compound & symmetry & system & theory & computed electronic band gap [eV] & measured \\
\hline
GeSi5N8 & I-4 & -1.5% uniaxial strain along [110] & RPBE & 3.79 & - \\
SnGeSi2O8 & P3 & - & HSE06@PBE & 5.34 & - \\
WTaTe₄ & P6̄m2 & +2.25% shear strain between [1-100] and [0001] & rev-vdW-DF2 & 0.00 & - \\
B1 ZnO & - & +1.5% shear strain between [110] and [001] & HSE06@PBE & 2.42 & unstrained ZnO (hexagonal): band gap 3.3 eV (4 K, direct) \\